Relaxed structures from a DFT study of Mg on Ga's site next to Si on Ga's site in GaP (F-43m)

They can include metastable forms and reference structures, such as a clean host or a free molecule. Learned potentials proposed many of the starting structures, and made any amorphous part.

A periodic cell (Ga126MgP128Si), relaxed in HSE06:
256
Lattice="-10.9302 10.9302 10.9302 10.9302 -10.9302 10.9302 10.9302 10.9302 -10.9302" pbc="T T T"
P 9.561 12.292 -9.551
P 12.314 6.832 -6.812
P 9.563 9.563 -6.834
P 6.829 12.319 -6.805
Ga 5.469 5.469 -5.469
Ga 8.195 8.197 -5.471
Ga 5.459 10.933 -5.46
Ga 10.923 10.925 -5.468
P 6.831 4.099 -4.099
P 12.297 4.097 -4.095
P 9.563 6.83 -4.101
P 6.829 9.562 -4.1
P 4.095 12.3 -4.094
Ga 5.47 2.736 -2.732
Ga 10.929 2.73 -2.731
Ga 8.198 5.465 -2.736
Ga 13.673 5.456 -2.733
Ga 5.461 8.195 -2.735
Ga 10.933 8.192 -2.736
Ga 2.729 10.932 -2.73
Ga 8.195 10.93 -2.736
Ga 5.458 13.671 -2.73
P 1.391 1.386 -1.367
P 6.831 1.368 -1.363
P 12.295 1.365 -1.365
P 4.107 4.107 -1.366
P 9.563 4.099 -1.366
P 15.046 4.081 -1.368
P 1.366 6.834 -1.365
P 6.832 6.833 -1.369
P 12.302 6.825 -1.367
P 4.099 9.563 -1.367
P 9.562 9.559 -1.37
P 1.365 12.297 -1.365
P 6.829 12.299 -1.369
P 4.088 15.038 -1.366
Ga 5.463 0.001 -0.001
Ga 10.931 -0.003 0.003
Ga 16.393 -0.024 0.026
Ga 2.748 2.749 0.005
Ga 8.197 2.736 0.004
Ga 13.654 2.738 -0.001
Ga 0.006 5.472 0.006
Ga 5.471 5.472 0.003
Ga 10.928 5.466 -0.002
Ga 2.735 8.201 0.003
Ga 8.199 8.196 -0.004
Ga 0.002 10.934 0.006
Ga 5.469 10.927 -0.003
Ga 10.925 10.924 -0.004
Ga 2.739 13.654 0.001
Ga 0.003 16.384 0.027
Ga 5.457 16.4 -0.001
Ga 2.717 19.133 -0.005
P 1.336 20.495 1.349
P 12.299 -1.367 1.368
P 17.712 -1.315 1.434
P 4.097 1.366 1.367
P 9.564 1.366 1.366
P 15.027 1.384 1.351
P 1.367 4.101 1.369
P 6.832 4.106 1.374
P 12.292 4.104 1.364
P 17.763 4.08 1.351
P 4.102 6.835 1.371
P 9.562 6.832 1.366
P 1.372 9.566 1.373
P 6.834 9.561 1.365
P -1.367 12.299 1.368
P 4.106 12.288 1.365
P 1.384 15.01 1.366
P -1.312 17.716 1.413
P 4.088 17.765 1.363
Ga 10.932 -2.733 2.735
Ga 16.382 -2.713 2.75
Ga 2.714 -0.003 2.718
Ga 8.197 -0.005 2.727
Ga 13.671 0 2.729
Ga 0 2.734 2.736
Ga 5.464 2.732 2.733
Ga 10.93 2.733 2.731
Ga 16.395 2.729 2.736
Ga 2.733 5.468 2.735
Ga 8.199 5.473 2.743
Ga 13.664 5.463 2.73
Ga -0.003 8.2 2.732
Ga 5.47 8.201 2.737
Ga 10.936 8.192 2.726
Ga -2.732 10.934 2.733
Ga 2.743 10.932 2.742
Ga 8.198 10.931 2.723
Ga 0.001 13.664 2.735
Ga 5.459 13.668 2.724
Ga -2.709 16.391 2.737
Ga 2.728 16.395 2.733
Ga 0.003 19.102 2.744
Ga 19.099 0.009 2.757
P 6.829 -4.095 4.096
P 12.295 -4.102 4.101
P 4.088 -1.366 4.091
P 9.564 -1.366 4.098
P 15.008 -1.366 4.121
P 1.363 1.365 4.099
P 6.829 1.356 4.089
P 12.299 1.368 4.095
P -1.367 4.1 4.102
P 4.099 4.1 4.098
P 9.563 4.097 4.098
P 15.029 4.1 4.098
P 1.362 6.834 4.094
P 6.833 6.847 4.118
P 12.298 6.829 4.097
P -1.368 9.564 4.099
P 4.116 9.566 4.117
P 9.565 9.564 4.09
P -4.099 12.298 4.099
P 1.367 12.293 4.102
P 6.83 12.299 4.088
P -1.366 15.013 4.115
P 4.099 15.03 4.099
Ga 5.459 -5.456 5.46
Ga 10.927 -5.462 5.466
Ga 2.74 -2.733 5.475
Ga 8.195 -2.728 5.464
Ga 13.649 -2.731 5.478
Ga 5.458 -0.002 5.458
Ga 10.932 0.001 5.464
Ga -2.735 2.745 5.481
Ga 2.731 2.732 5.464
Ga 8.195 2.717 5.453
Ga 13.661 2.734 5.467
Ga -5.466 5.465 5.466
Ga 0 5.467 5.466
Ga 5.465 5.462 5.47
Ga 10.93 5.462 5.464
Ga -2.733 8.194 5.462
Ga 2.724 8.199 5.46
Ga 8.227 8.201 5.476
Ga -5.461 10.93 5.462
Ga -0.002 10.929 5.468
Ga 10.931 10.907 5.465
Ga 5.475 10.954 5.474
Ga -2.73 13.655 5.474
Ga 2.728 13.666 5.462
Ga 8.17 13.676 5.452
Ga 0.001 16.393 5.464
P 6.83 -6.82 6.829
P 4.106 -4.097 6.84
P 9.563 -4.095 6.831
P 15.022 -4.105 6.831
P 1.365 -1.367 6.832
P 6.829 -1.363 6.829
P 12.288 -1.365 6.84
P -1.366 1.369 6.833
P 4.095 1.362 6.828
P 9.565 1.365 6.83
P -4.101 4.109 6.842
P 1.369 4.104 6.83
P 6.829 4.073 6.81
P 12.293 4.099 6.834
P -6.833 6.831 6.832
P -1.367 6.832 6.832
P 4.097 6.848 6.815
P 9.561 6.819 6.837
P -4.099 9.562 6.831
P 1.365 9.563 6.833
P -6.826 12.299 6.829
P -1.368 12.289 6.84
P 4.092 12.295 6.833
P 9.517 12.28 6.848
P 6.883 9.614 6.884
Ga 10.931 -8.197 8.221
Ga 8.198 -5.455 8.198
Ga 13.658 -5.469 8.2
Ga 5.469 -2.729 8.201
Ga 10.925 -2.728 8.205
Ga 2.729 -0.002 8.196
Ga 8.195 0.004 8.198
Ga 0.001 2.735 8.197
Ga 5.459 2.728 8.196
Ga 10.923 2.736 8.203
Ga 8.169 5.44 8.189
Ga -2.734 5.471 8.203
Ga 2.741 5.469 8.198
Ga 13.644 5.481 8.201
Ga -5.467 8.199 8.197
Ga 0 8.196 8.201
Ga 5.463 8.173 8.222
Ga 10.929 8.223 8.158
Ga -8.188 10.934 8.195
Ga -2.733 10.925 8.204
Ga 2.73 10.924 8.205
Si 8.226 10.951 8.177
Ga 5.475 13.654 8.174
P 9.565 9.679 9.45
P 6.781 6.763 9.512
P 6.883 12.245 9.515
P 9.565 -6.822 9.565
P 6.833 -4.097 9.567
P 4.099 -1.365 9.565
P 9.562 -1.362 9.569
P 1.357 1.358 9.563
P 6.829 1.368 9.566
P -1.366 4.101 9.564
P 4.078 4.077 9.564
P 9.563 4.102 9.565
P -4.102 6.834 9.567
P 1.368 6.831 9.565
P 12.267 6.849 9.564
P -6.833 9.564 9.564
P -1.366 9.56 9.569
P 4.099 9.562 9.566
Ga 10.929 -10.89 10.905
Ga 8.227 -8.208 10.927
Ga 5.47 -5.469 10.928
Ga 2.735 -2.735 10.928
Ga 8.199 -2.728 10.932
Ga 5.461 0.003 10.933
Ga -2.735 2.735 10.926
Ga 2.719 2.72 10.93
Ga 8.195 2.739 10.932
Ga 5.451 5.448 10.911
Ga 0.001 5.464 10.931
Ga -2.734 8.194 10.934
Ga 2.736 8.19 10.938
Mg 8.184 8.201 10.926
P 4.102 -4.103 12.293
P 9.562 -4.098 12.296
P 1.366 -1.367 12.295
P 6.832 -1.364 12.296
P -1.367 1.367 12.293
P 4.092 1.367 12.303
P -4.102 4.102 12.293
P 1.365 4.097 12.3
P 6.831 4.104 12.298
P -1.365 6.828 12.3
P 4.105 6.829 12.299
P -4.102 9.561 12.294
Ga 8.199 -5.475 13.656
Ga 5.471 -2.735 13.656
Ga 2.727 -0.002 13.667
Ga -0.003 2.732 13.66
Ga 5.469 2.737 13.66
Ga -2.737 5.465 13.663
Ga 2.736 5.468 13.66
Ga -5.474 8.199 13.658
P 6.832 -4.106 15.023
P 4.107 -1.366 15.021
P 1.353 1.368 15.04
P -1.368 4.095 15.034
P 4.097 4.099 15.03
P 6.831 6.83 15.024
Ga 2.748 -2.737 16.379
Ga 2.735 2.733 16.395
P 1.391 -1.365 17.743
P 1.353 4.088 17.76

A periodic cell (Ga126MgP128Si), relaxed in DD-r2SCAN (10.7% exact exchange):
256
Lattice="-10.8878 10.8878 10.8878 10.8878 -10.8878 10.8878 10.8878 10.8878 -10.8878" pbc="T T T"
P 9.524 12.245 -9.514
P 12.268 6.806 -6.785
P 9.526 9.526 -6.808
P 6.802 12.272 -6.778
Ga 8.164 8.165 -5.45
Ga 5.448 5.448 -5.448
Ga 5.438 10.891 -5.439
Ga 10.881 10.883 -5.446
P 6.805 4.083 -4.084
P 12.25 4.081 -4.079
P 9.527 6.804 -4.085
P 6.802 9.525 -4.084
P 4.079 12.252 -4.078
Ga 5.449 2.725 -2.721
Ga 10.886 2.719 -2.72
Ga 8.167 5.444 -2.725
Ga 13.62 5.435 -2.723
Ga 5.44 8.164 -2.725
Ga 10.89 8.161 -2.726
Ga 2.719 10.89 -2.719
Ga 8.164 10.888 -2.725
Ga 5.437 13.618 -2.719
P 1.387 1.381 -1.361
P 6.805 1.362 -1.358
P 12.247 1.36 -1.36
P 4.091 4.092 -1.361
P 9.526 4.083 -1.361
P 14.987 4.067 -1.362
P 1.361 6.808 -1.359
P 6.806 6.806 -1.363
P 12.255 6.799 -1.362
P 4.083 9.526 -1.362
P 9.525 9.523 -1.365
P 1.36 12.249 -1.36
P 6.802 12.251 -1.363
P 4.073 14.979 -1.361
Ga 5.442 0.001 -0.001
Ga 10.888 -0.002 0.003
Ga 16.328 -0.022 0.026
Ga 2.738 2.739 0.004
Ga 8.166 2.725 0.004
Ga 13.601 2.728 -0.001
Ga 10.885 5.446 -0.002
Ga 0.006 5.451 0.006
Ga 5.45 5.451 0.002
Ga 2.725 8.169 0.003
Ga 8.167 8.165 -0.004
Ga 0.002 10.892 0.006
Ga 5.448 10.884 -0.004
Ga 10.883 10.881 -0.004
Ga 2.73 13.6 0.001
Ga 0.004 16.32 0.026
Ga 5.436 16.337 -0.001
Ga 2.708 19.059 -0.004
P 14.967 1.379 1.346
P 17.694 4.065 1.346
P 1.333 20.415 1.345
P 12.251 -1.361 1.362
P 17.64 -1.307 1.43
P 4.081 1.361 1.361
P 9.527 1.36 1.361
P 1.362 4.085 1.364
P 6.805 4.089 1.368
P 12.244 4.088 1.359
P 4.086 6.809 1.366
P 9.525 6.806 1.361
P 1.367 9.529 1.368
P 6.807 9.524 1.359
P 4.09 12.241 1.359
P -1.361 12.251 1.362
P 1.38 14.952 1.361
P -1.304 17.643 1.411
P 4.073 17.697 1.358
Ga 10.889 -2.722 2.724
Ga 16.318 -2.702 2.74
Ga 2.704 -0.002 2.708
Ga 8.165 -0.005 2.716
Ga 13.618 0 2.719
Ga 19.025 0.01 2.747
Ga 0 2.723 2.726
Ga 5.443 2.722 2.722
Ga 10.888 2.722 2.72
Ga 16.332 2.718 2.726
Ga 2.723 5.447 2.724
Ga 13.611 5.443 2.72
Ga 8.168 5.451 2.732
Ga -0.003 8.169 2.721
Ga 5.448 8.169 2.726
Ga 10.894 8.16 2.716
Ga -2.721 10.892 2.722
Ga 2.732 10.889 2.731
Ga 8.167 10.888 2.713
Ga 0.001 13.611 2.724
Ga 5.438 13.615 2.714
Ga -2.699 16.326 2.728
Ga 2.717 16.332 2.723
Ga 0.004 19.028 2.735
P 6.802 -4.079 4.08
P 12.247 -4.085 4.085
P 4.073 -1.36 4.075
P 9.527 -1.361 4.082
P 14.95 -1.36 4.106
P 1.358 1.36 4.083
P 6.803 1.351 4.073
P 12.252 1.363 4.079
P -1.362 4.084 4.086
P 4.083 4.084 4.082
P 9.526 4.081 4.082
P 14.97 4.084 4.082
P 1.357 6.808 4.078
P 6.806 6.82 4.101
P 12.25 6.803 4.081
P -1.362 9.527 4.083
P 4.099 9.528 4.1
P 9.528 9.527 4.074
P -4.083 12.25 4.083
P 1.362 12.245 4.086
P 6.804 12.252 4.072
P -1.36 14.954 4.1
P 4.084 14.971 4.083
Ga 5.438 -5.435 5.439
Ga 10.885 -5.44 5.444
Ga 8.163 -2.717 5.442
Ga 5.437 -0.002 5.437
Ga 10.889 0.002 5.443
Ga 2.721 2.721 5.443
Ga 8.164 2.706 5.431
Ga 13.608 2.724 5.445
Ga -5.445 5.444 5.445
Ga 0 5.446 5.444
Ga 5.444 5.441 5.448
Ga 10.888 5.441 5.443
Ga -2.722 8.163 5.441
Ga 2.713 8.167 5.438
Ga -5.439 10.888 5.441
Ga -0.002 10.887 5.447
Ga 10.89 10.866 5.442
Ga 2.717 13.613 5.441
Ga 8.139 13.625 5.43
Ga 0.001 16.33 5.443
Ga 2.73 -2.723 5.454
Ga 13.596 -2.721 5.457
Ga -2.724 2.735 5.46
Ga 8.194 8.168 5.453
Ga 5.453 10.911 5.452
Ga -2.72 13.601 5.453
P 6.804 -6.793 6.803
P 4.09 -4.081 6.814
P 9.526 -4.079 6.805
P 14.964 -4.088 6.805
P 1.36 -1.361 6.805
P 6.802 -1.358 6.803
P 12.24 -1.359 6.813
P -1.36 1.364 6.806
P 4.079 1.356 6.802
P 9.528 1.36 6.803
P -4.085 4.094 6.815
P 1.364 4.088 6.803
P 6.802 4.056 6.783
P 12.246 4.084 6.807
P -6.807 6.805 6.805
P -1.361 6.806 6.806
P 4.08 6.82 6.787
P 9.524 6.793 6.81
P -4.083 9.525 6.804
P 1.36 9.526 6.806
P -1.362 12.241 6.813
P 4.077 12.248 6.807
P 9.483 12.236 6.818
P -6.799 12.252 6.803
P 6.853 9.573 6.854
Ga 10.889 8.189 8.125
Si 8.194 10.908 8.146
Ga 5.453 13.603 8.143
Ga 10.89 -8.164 8.188
Ga 8.167 -5.434 8.166
Ga 13.605 -5.447 8.168
Ga 5.448 -2.718 8.17
Ga 10.883 -2.717 8.173
Ga 2.718 -0.002 8.165
Ga 8.164 0.004 8.166
Ga 0.001 2.724 8.165
Ga 5.438 2.718 8.164
Ga 10.881 2.725 8.171
Ga 2.73 5.448 8.166
Ga 8.137 5.419 8.157
Ga -2.723 5.45 8.172
Ga 13.592 5.459 8.169
Ga 5.44 8.14 8.189
Ga -5.445 8.167 8.165
Ga 0.001 8.164 8.169
Ga -8.156 10.892 8.163
Ga -2.722 10.882 8.172
Ga 2.719 10.881 8.173
P 9.534 9.641 9.413
P 9.528 -6.796 9.528
P 6.807 -4.081 9.53
P 4.083 -1.359 9.528
P 9.525 -1.357 9.532
P 1.352 1.353 9.526
P 6.802 1.362 9.529
P -1.36 4.085 9.527
P 4.062 4.061 9.527
P 9.526 4.086 9.528
P 6.753 6.736 9.474
P -4.086 6.808 9.53
P 1.363 6.804 9.528
P 12.22 6.822 9.527
P -6.806 9.527 9.527
P -1.361 9.523 9.532
P 4.083 9.525 9.529
P 6.853 12.201 9.481
Ga 10.889 -10.847 10.865
Ga 8.194 -8.175 10.886
Ga 5.448 -5.447 10.886
Ga 2.725 -2.724 10.885
Ga 8.167 -2.718 10.89
Ga 5.44 0.004 10.89
Ga -2.724 2.724 10.884
Ga 2.708 2.71 10.887
Ga 8.164 2.729 10.89
Ga 0.002 5.443 10.889
Ga 5.43 5.427 10.868
Ga -2.723 8.163 10.891
Ga 2.725 8.159 10.895
Mg 8.155 8.169 10.886
P 4.086 -4.087 12.246
P 9.525 -4.082 12.249
P 1.361 -1.362 12.247
P 6.806 -1.358 12.248
P -1.362 1.362 12.245
P -4.086 4.086 12.245
P -4.086 9.524 12.246
P 4.076 1.362 12.255
P 1.36 4.081 12.252
P 6.804 4.088 12.251
P -1.36 6.802 12.252
P 4.089 6.803 12.251
Ga 8.168 -5.453 13.603
Ga 5.45 -2.724 13.603
Ga 2.717 -0.002 13.614
Ga -0.003 2.722 13.607
Ga 5.448 2.727 13.607
Ga -2.726 5.444 13.61
Ga 2.726 5.447 13.607
Ga -5.452 8.168 13.605
P 6.805 -4.089 14.965
P 4.091 -1.361 14.962
P 1.348 1.363 14.981
P -1.362 4.08 14.975
P 4.082 4.083 14.971
P 6.804 6.804 14.966
Ga 2.738 -2.726 16.315
Ga 2.725 2.723 16.332
P 1.387 -1.36 17.673
P 1.348 4.073 17.691

A periodic cell (Ga126MgP128Si), relaxed in r2SCAN:
256
Lattice="-10.9039 10.9039 10.9039 10.9039 -10.9039 10.9039 10.9039 10.9039 -10.9039" pbc="T T T"
P 9.538 12.262 -9.528
P 12.286 6.815 -6.795
P 9.54 9.54 -6.818
P 6.812 12.29 -6.788
Ga 5.456 5.456 -5.456
Ga 8.176 8.177 -5.458
Ga 10.897 10.899 -5.455
Ga 5.446 10.907 -5.447
P 6.815 4.089 -4.09
P 12.268 4.087 -4.085
P 9.541 6.814 -4.091
P 6.812 9.539 -4.09
P 4.085 12.271 -4.084
Ga 5.457 2.729 -2.725
Ga 10.902 2.723 -2.724
Ga 2.721 5.449 -2.724
Ga 13.64 5.443 -2.727
Ga 8.179 5.452 -2.729
Ga 5.448 8.176 -2.729
Ga 10.906 8.172 -2.73
Ga 2.722 10.906 -2.723
Ga 8.176 10.904 -2.729
Ga 5.445 13.638 -2.723
P 1.389 1.383 -1.364
P 6.815 1.364 -1.36
P 12.266 1.362 -1.362
P 4.097 4.098 -1.363
P 9.54 4.089 -1.363
P 15.009 4.073 -1.364
P 1.363 6.818 -1.361
P 6.816 6.817 -1.365
P 12.273 6.809 -1.364
P 4.089 9.541 -1.364
P 9.539 9.537 -1.367
P 1.362 12.267 -1.362
P 6.812 12.269 -1.365
P 4.078 15.001 -1.363
Ga 5.45 0.001 -0.001
Ga 10.904 -0.002 0.003
Ga 16.352 -0.022 0.027
Ga 2.742 2.743 0.004
Ga 8.178 2.729 0.004
Ga 13.621 2.733 0
Ga 0.006 5.459 0.006
Ga 5.458 5.46 0.002
Ga 10.901 5.454 -0.002
Ga 2.729 8.181 0.003
Ga 8.179 8.177 -0.004
Ga 0.002 10.908 0.006
Ga 5.456 10.9 -0.003
Ga 10.899 10.897 -0.004
Ga 2.734 13.62 0.001
Ga 0.005 16.343 0.027
Ga 5.444 16.361 -0.001
Ga 2.712 19.087 -0.004
P 14.989 1.382 1.349
P 17.72 4.071 1.349
P 1.334 20.445 1.347
P 12.269 -1.363 1.364
P 17.667 -1.31 1.432
P 4.087 1.363 1.363
P 9.541 1.362 1.363
P 1.364 4.091 1.366
P 6.815 4.096 1.37
P 12.262 4.095 1.361
P 4.092 6.819 1.368
P 9.539 6.816 1.363
P 1.369 9.543 1.37
P 6.817 9.538 1.361
P -1.363 12.269 1.364
P 4.096 12.258 1.361
P 1.382 14.973 1.363
P -1.306 17.67 1.413
P 4.079 17.722 1.36
Ga 10.905 -2.726 2.728
Ga 16.342 -2.706 2.744
Ga 2.708 -0.003 2.712
Ga 8.177 -0.005 2.72
Ga 13.638 0 2.723
Ga 0 2.727 2.73
Ga 5.451 2.725 2.726
Ga 10.904 2.726 2.724
Ga 16.356 2.723 2.73
Ga 2.727 5.455 2.728
Ga 8.18 5.459 2.736
Ga 13.631 5.451 2.724
Ga -0.003 8.18 2.725
Ga 5.456 8.181 2.73
Ga 10.91 8.172 2.72
Ga -2.725 10.908 2.726
Ga 2.736 10.905 2.735
Ga 8.179 10.904 2.717
Ga 0.001 13.631 2.729
Ga 5.446 13.635 2.718
Ga -2.703 16.35 2.732
Ga 2.721 16.356 2.727
Ga 0.005 19.055 2.739
Ga 19.053 0.01 2.751
P 6.812 -4.085 4.086
P 12.266 -4.091 4.091
P 4.078 -1.362 4.081
P 9.541 -1.362 4.088
P 14.971 -1.362 4.112
P 1.36 1.361 4.089
P 6.813 1.353 4.079
P 12.269 1.365 4.085
P -1.364 4.09 4.092
P 4.088 4.09 4.088
P 9.54 4.087 4.088
P 14.992 4.09 4.088
P 1.358 6.818 4.084
P 6.816 6.83 4.107
P 12.268 6.813 4.087
P -1.364 9.541 4.089
P 4.105 9.542 4.106
P 9.542 9.541 4.08
P -4.089 12.268 4.089
P 1.364 12.263 4.092
P 6.814 12.27 4.078
P -1.363 14.976 4.107
P 4.09 14.993 4.089
Ga 5.446 -5.443 5.447
Ga 5.445 -0.002 5.445
Ga 8.175 2.71 5.439
Ga -2.726 8.175 5.449
Ga 2.717 8.179 5.446
Ga -5.447 10.904 5.449
Ga 2.721 13.633 5.449
Ga 8.151 13.645 5.437
Ga 10.901 -5.448 5.452
Ga 2.734 -2.727 5.462
Ga 8.175 -2.721 5.45
Ga 13.616 -2.724 5.465
Ga 10.905 0.001 5.451
Ga -2.728 2.739 5.468
Ga 2.724 2.725 5.451
Ga 13.628 2.728 5.454
Ga 5.452 5.448 5.456
Ga 10.904 5.449 5.451
Ga -5.453 5.452 5.453
Ga 0 5.454 5.452
Ga 8.206 8.18 5.461
Ga -0.002 10.903 5.455
Ga 5.461 10.927 5.46
Ga 10.906 10.882 5.45
Ga -2.724 13.621 5.461
Ga 0.001 16.354 5.452
P 6.814 -6.803 6.813
P 4.096 -4.087 6.824
P 9.54 -4.085 6.815
P 14.986 -4.094 6.815
P 1.362 -1.364 6.815
P 6.812 -1.36 6.813
P 12.258 -1.361 6.824
P -1.362 1.365 6.816
P 4.085 1.358 6.812
P 9.541 1.362 6.813
P -4.091 4.1 6.826
P 1.366 4.093 6.813
P 6.812 4.062 6.793
P 12.264 4.09 6.817
P -6.817 6.815 6.815
P -1.363 6.816 6.816
P 4.085 6.83 6.797
P 9.538 6.803 6.82
P -4.089 9.539 6.814
P 1.362 9.54 6.816
P -6.809 12.27 6.812
P -1.364 12.259 6.824
P 4.083 12.266 6.817
P 9.498 12.255 6.827
P 6.862 9.587 6.864
Ga 10.906 8.202 8.137
Ga 10.906 -8.175 8.2
Ga 8.179 -5.442 8.178
Ga 5.456 -2.722 8.182
Ga 10.899 -2.721 8.185
Ga 2.722 -0.002 8.177
Ga 8.175 0.004 8.178
Ga 0.001 2.728 8.177
Ga 5.446 2.721 8.176
Ga 10.897 2.729 8.183
Ga 8.149 5.427 8.168
Ga -2.727 5.458 8.184
Ga 2.734 5.455 8.178
Ga 13.612 5.467 8.181
Ga -5.453 8.179 8.177
Ga 0 8.176 8.181
Ga 5.448 8.151 8.2
Ga -8.167 10.908 8.175
Ga -2.726 10.898 8.184
Ga 2.723 10.897 8.185
Si 8.207 10.925 8.157
Ga 5.461 13.623 8.155
P 9.548 9.655 9.428
P 9.542 -6.806 9.542
P 6.817 -4.087 9.544
P 4.089 -1.362 9.542
P 9.539 -1.359 9.546
P 1.354 1.355 9.54
P 6.812 1.365 9.543
P -1.363 4.091 9.541
P 4.068 4.067 9.541
P 9.54 4.093 9.542
P 6.763 6.746 9.488
P -4.092 6.818 9.544
P 1.365 6.814 9.542
P 12.238 6.832 9.541
P -6.816 9.541 9.541
P -1.363 9.537 9.546
P 4.09 9.539 9.543
P 6.862 12.219 9.496
Ga 10.906 -10.863 10.881
Ga 8.206 -8.187 10.902
Ga 5.456 -5.455 10.902
Ga 2.729 -2.728 10.901
Ga 8.179 -2.722 10.906
Ga 5.448 0.003 10.906
Ga -2.728 2.728 10.9
Ga 2.712 2.713 10.903
Ga 8.176 2.733 10.906
Ga 5.438 5.435 10.884
Ga 0.002 5.451 10.905
Ga -2.727 8.175 10.907
Ga 2.729 8.171 10.912
Mg 8.167 8.182 10.901
P 4.092 -4.093 12.264
P 9.539 -4.088 12.266
P 1.363 -1.364 12.265
P 6.816 -1.36 12.266
P -1.364 1.364 12.263
P 4.083 1.364 12.273
P -4.092 4.092 12.263
P 1.362 4.088 12.27
P 6.815 4.095 12.268
P -1.362 6.812 12.27
P 4.096 6.813 12.269
P -4.092 9.538 12.264
Ga 8.18 -5.462 13.623
Ga 5.458 -2.728 13.623
Ga 2.721 -0.002 13.634
Ga -0.003 2.726 13.627
Ga 5.456 2.731 13.627
Ga -2.731 5.453 13.63
Ga 2.73 5.455 13.627
Ga -5.46 8.18 13.625
P 6.815 -4.095 14.987
P 4.097 -1.363 14.984
P 1.351 1.366 15.003
P -1.364 4.086 14.996
P 4.088 4.089 14.993
P 6.815 6.814 14.988
Ga 2.742 -2.73 16.339
Ga 2.729 2.727 16.355
P 1.389 -1.362 17.699
P 1.351 4.08 17.717
